Simulation summary

When a Br-on-S substitution (site 4 of 4) in Ta2WMoS8 [Imm2, orthorhombic] (substituted fraction x = 1/16) is calculated with DFT-LDA, the DOS within ~0.4 eV of E_F is 0.413 states/eV per atom.